DFT results

Cu6BiSbTe8 in Amm2
functional: HSE06
remark: doubtful: it includes the strain energy of another functional's geometry
energy of mixing from Cu3BiTe4 and Cu3SbTe4 in the I-42m structure: 1.030 meV/atom